Simulation summary

Compound	Space group	Case	Theory	Remark	Result
I/Ir(111) with 7.9 I atoms nm⁻² adsorbed on the originally clean surface	-	0.76 nm² cell	RPBE//r2SCAN+rVV10	r2SCAN+rVV10 missed its lab check on level shifts	work function Φ 4.27 eV; ΔWF vs. unmodified surface -1.09 eV
charge-compensated Lu-doped tetragonal HfO2 (P42/nmc) with Lu on 12.5% of cation sites and vacancies on 3.12% of O sites	-	stress-free, one quasi-random Hf28Lu4O62 cell	r2SCAN+rVV10	the tetragonal cell is distorted, and is tetragonal only on average	ECN of Lu 7.4; mean bond length at Lu sites 2.278 Å; ECN of Hf 6.8; mean bond length at Hf sites 2.141 Å; ECN of O 3.5; mean bond length at O sites 2.156 Å
CaPtGa	Pnma, orthorhombic	r2SCAN structure, axes b < a < c	LAK	-	G/A (ballistic) across (111) 0.571 ×10¹⁵ S/m²
unsupported monoclinic θ-Al2O3(001) film (C2/m, 6 cation layers)	-	indexed on a 11.8 × 2.9 × 5.6 Å cell, 2×1 cell, with 2 H2O taken up on each face per 34 Å² cell	r2SCAN+rVV10	not checked against measurements	effective coordination number (ECN) in cation layer 1 from the surface, top and bottom averaged 4.9; effective coordination number (ECN) in cation layer 2 from the surface, top and bottom averaged 4.9; effective coordination number (ECN) in cation layer 3 from the surface, top and bottom averaged 4.9
gaseous MoCp(OMe)⁻	-	doublet, anion of: (cyclopentadienyl)(methoxo)molybdenum	ωB97X-D3(BJ)	-	E_ZPE 3.359 eV
fcc Cu(111) / L10 TiAl(101) junction	-	listed from the bottom up, matched at 18:7 surface cells, strained by up to 1%, each crystal's close-packed rows turned from the last one's by 19°	r2SCAN	an idealized interface	interface interlayer spacing, Cu below, TiAl above 2.23 Å; interfacial Cu-Al bond length (shortest), lower Cu and upper TiAl 2.38 Å; interfacial Cu-Ti bond length (shortest), lower Cu and upper TiAl 2.45 Å
Rb2Au3Tl	Pmma	r2SCAN structure, axes a < b < c	HSE06 + Boltzmann transport with a constant mean free path	not checked against measurements	three-axis average of the transverse orbital MR at a field-mean free path product of 100 T nm 3.2 %; three-axis average of the transverse orbital MR at a field-mean free path product of 1000 T nm 150 %; longitudinal orbital magnetoresistance Δρ/ρ at Bℓ = 100 T nm, averaged over three axes 0.92 %; longitudinal orbital magnetoresistance Δρ/ρ at Bℓ = 1000 T nm, averaged over three axes 13 %
SiCl2F2 adsorbed on the Si-terminated NiSi2(111) surface	-	-	r2SCAN+rVV10//rev-vdW-DF2	the same calculation in rev-vdW-DF2 missed its lab check	ΔE_ads (negative for stable adsorption) -0.35 eV; ΔE_form (ref. HF(g), SiH4(g), HCl(g), H2(g)) -4.76 eV
bare Cu(111)	-	reaction Hf(NO3)4 → HfN4O12* (with its ring open) at a full inhibitor layer of aniline (bound by aniline → C6H6N* + ½ H2; 5.4 per nm²), less one molecule per cell,, 1.48 nm² cell	r2SCAN+rVV10	not checked against measurements	reaction energy from the separated reactants to the adsorbed products -0.50 eV
gaseous GeMe2(iPr)⁻	-	singlet, anion of: isopropyldimethylgermanium	ωB97X-D3(BJ)	-	net Hirshfeld charge on the Ge atom -0.12 e; Hirshfeld group charge of each methyl ligand -0.27 e; net Hirshfeld charge on the isopropyl fragment -0.33 e
Ni on S's site in free-standing monolayer 2H-MoS2	-	-	r2SCAN+rVV10	such values missed their lab check	transition level ε(0/1+) measured from the VBM -0.19 eV; transition level ε(0/1+) measured down from the CBM 1.96 eV; (+1/0) charge transition level relative to the vacuum level -6.35 eV; transition level ε(1-/0) measured from the VBM 1.75 eV; transition level ε(1-/0) measured down from the CBM 0.02 eV; (0/-1) charge transition level relative to the vacuum level -4.41 eV
amorphous In-Zn mixed oxide with a molar In-to-Zn ratio of 1:1	-	O atom (neighbours Zn at 1.97 Å (which has 3 O), In at 2.12 Å (5 O), In at 2.23 Å (5 O), In at 2.27 Å (6 O); 2.7 Å from the defect) at an O vacancy (charge +2; the missing O was bonded to 2 In and 2 Zn; nearest metals Zn at 2.3 Å, In at 2.5 Å, In at 2.7 Å, Zn at 3.1 Å and Zn at 3.2 Å)	LAK ΔSCF on r2SCAN geometries	not checked against measurements; a learned potential made the glass; without the cell's charged background, about 0.2 eV higher per unit of positive charge	O 1s chemical shift in binding energy, referenced to the average of all O sites in the defect-free film 0.40 eV
gaseous SeBr2⁺	-	doublet, cation of: selenium dibromide	ωB97X-D3(BJ)	-	selenium–bromine distance (centre to ligand) 2.216 Å; Br–Se–Br interatomic angle 104 deg
orthorhombic (Pca2_1) Hf0.5Zr0.5O2(001) ferroelectric capacitor with Ir(110) electrodes at zero bias	-	8 cation planes thick, ordered alloy, fcc Ir strained to fit the film, abrupt single-domain model, polarization counted from cubic fluorite, polarized from bottom to top, with one O moved from the film's outermost layer into the electrode at the bottom interface, one per 79 Å², neutral cell, planes counted from the interface that the polarization points away from	r2SCAN+rVV10	not checked against measurements	layer-resolved out-of-plane cation–anion polar shift (cation layer 2) 0.30 Å; layer-resolved out-of-plane cation–anion polar shift (cation layer 3) 0.31 Å; layer-resolved out-of-plane cation–anion polar shift (cation layer 4) 0.31 Å; layer-resolved out-of-plane cation–anion polar shift (cation layer 5) 0.31 Å; layer-resolved out-of-plane cation–anion polar shift (cation layer 6) 0.32 Å; layer-resolved out-of-plane cation–anion polar shift (cation layer 7) 0.33 Å
O-atom loss on electron ionization of gaseous SiOI2 (products: SiI2⁺ + O + 2 e⁻)	-	-	PBE0-D3(BJ)//ωB97X-D3(BJ)	not checked against measurements	0 K thermochemical threshold energy 13.93 eV
second intermediate in the aqueous cleavage of the Si-O bond of Si(CH2SiH3)(OH)2-OSiH3 (a cluster model of a low-k film or a silane's monolayer) by H3PO4	-	3 further explicit waters, etchant at 1 mol/L, associative path; at this point: adduct	ωB97M-V/SMD//B3LYP-D4	-	Si-O Wiberg bond order (bond to the leaving group) 0.59; IAO net charge q(Si) of the central atom 1.77 e; partial charge on the leaving oxygen from intrinsic atomic orbital analysis -1.02 e